First-principles data

HSE06 on r²SCAN geometries gives an In atom (bonded to 6 O; 3.88 Å from the defect) at an O vacancy (charge +2; the missing O was bonded to 1 In, 1 Ga and 1 Zn; nearest metals In at 2.6 Å, Zn at 2.7 Å, Zn at 2.8 Å, Ga at 2.9 Å and In at 3.1 Å) in amorphous InGaZnO4 (cooled at 270 K/ps) (remark: such values missed their lab check, which had only other elements; a learned potential made the glass; includes a lasting rearrangement of the glass) a quadrupole coupling C_Q of ¹¹⁵In of 259 MHz.